r²SCAN predicts that tin interstitial in amorphous Zr2Al2O7 (net charge 0, mean of per-cell minimum-energy sites) (remark: a learned potential made the glass; charge or spin leaves the guest in some cells) has a Bader charge of Sn of 0.91 e and a total spin moment M_tot of 0.0 μB. r²SCAN predicts that a Sn_Ta center in TaSi2 (P6222) has a Bader charge on Sn of 0.49 e, a magnetic moment on the Sn atom of 0 μB, a trace of the relaxation volume tensor of 8.6 Å3, a closest Sn-Si contact of 2.70 Å and a closest Sn-Ta contact of 3.23 Å. r²SCAN predicts that Sn on B's site in TaB2 (P6/mmm) has a Bader charge on Sn of -0.37 e, a magnetic moment on the Sn atom of 0 μB, a trace of the relaxation volume tensor of 21.6 Å3, a closest Sn-B contact of 2.09 Å and a closest Sn-Ta contact of 2.65 Å. r²SCAN predicts that a Sn_O center in IrO2 (P42/mnm) has a Bader charge on Sn of 1.77 e, a magnetic moment on the Sn atom of 0 μB, a trace of the relaxation volume tensor of 15.4 Å3, a closest Sn-O contact of 2.03 Å and a closest Sn-Ir contact of 2.42 Å. r2SCAN on r2SCAN+rVV10 geometries gives a Sn atom (bonded to 4 N, and to O of the surface) of intact adsorbed Sn(NMe2)4 on hydroxylated monoclinic ZrO2(-111), with 4.5 bridging OH per nm² (coverage 0.75 per nm²) (remark: a bond of the surface opens) a ground-state Bader charge of Sn of 2.18 e, a final-state partial charge on Sn from Bader analysis, including the charge of the core hole of 2.37 e and a change in adsorbate Bader electron population from the ground state to the core-hole state (overestimates electron transfer) of 0.20. r²SCAN predicts that a Sn_N center in TiN (Fm-3m) has a Bader charge on Sn of -0.78 e, a magnetic moment on the Sn atom of 0 μB, a trace of the relaxation volume tensor of 20.9 Å3, a closest Sn-Ti contact of 2.40 Å and a closest Sn-N contact of 3.03 Å. r2SCAN (VASP) gives Sn on Al's site at the intrinsic stacking fault on (111) in AlN (F-43m) (charge +1) a Bader charge of Sn at the site nearest the fault plane of 2.0 e, a closest tin–nitrogen contact at the position nearest the plane of the fault of 2.031 Å, a distance of the Sn atom from its nominal position when occupying the site nearest the fault plane of 0.00 Å, a Q_Bader(Sn), far from the fault of 2.0 e, a shortest Sn–N bond length far from the fault of 2.036 Å and a distance of the Sn atom from its ideal site in the bulk-like region far from the fault of 0.01 Å. r²SCAN gives Sn on Nb's site in NbSi2 (P6222) a Bader charge on Sn of 0.41 e, a magnetic moment on the Sn atom of 0 μB, a trace of the relaxation volume tensor of 8.1 Å3, a closest Sn-Si contact of 2.73 Å and a closest Sn-Nb contact of 3.23 Å. r²SCAN predicts that tin interstitial in amorphous Si2N2O (net charge +1, mean of per-cell minimum-energy sites) (remark: a learned potential made the glass; the guest binds to a flaw of the glass in some cells) has a Bader charge of Sn of 0.86 e and a total spin moment M_tot of 1 μB. r²SCAN predicts that Sn interstitial migration in Ta4N3 (I4/mmm) (defect rock salt, vacancies ordered) has a Bader charge on Sn in the most stable configuration of -0.70 e, a local magnetic moment on Sn in the most stable configuration of 0 μB, a relaxation volume in the lowest-energy state of 22.6 Å3, a shortest Sn-Ta distance in the lowest-energy state of 2.49 Å and a shortest Sn-N distance in the lowest-energy state of 3.01 Å. r²SCAN gives an extra Sn atom in organosilicate glass (SiCOH) with one methyl group to three Si (charge +2, mean over cells' lowest sites) (remark: the glass is a bond-switching model) a Bader charge of Sn of 1.55 e and a total spin moment M_tot of 0.0 μB. r²SCAN gives N on O's site next to interstitial H in α-SnO (P4/nmm) (charge 0) a q_Bader(Sn) for one atom 2.2 Å from the defect center of 1.26 e, a q_Bader(Sn) for one atom 2.4 Å from the defect center of 1.27 e, a Sn Bader charge averaged over 2 atoms located 2.5 Å from the center of the defect of 1.26 e, an O Bader charge averaged over 2 atoms located 2.8 Å from the center of the defect of -1.32 e, an O Bader charge averaged over 2 atoms located 2.9 Å from the center of the defect of -1.32 e and a Sn Bader charge averaged over 2 atoms located 3.7 Å from the center of the defect of 1.32 e. r²SCAN gives the (V_As–Sn_In) defect complex in CuAu-type InGaAs2 (In and Ga in alternate (001) planes (the real alloy is mostly random), charge 0, atom: Sn with 3 As at 2.66 to 2.73 Å and 1 In at 3.23 Å, part of the defect) a ground-state Bader charge of Sn of 0.53 e. r²SCAN gives cleavage through a sheet of Sn on Cu sites in the (111) plane of Cu (Fm-3m) (9.04 Sn per nm² or 1 per 2 primitive cells of the plane, neutral cell, cut between atomic planes 2.06 Å apart, with Sn on the relaxed surface after cleaving) a Bader charge on Sn of 0.16 e, a closest Sn–Sn separation of 2.527 Å and a height of tin relative to the outermost substrate atom of 0.83 Å.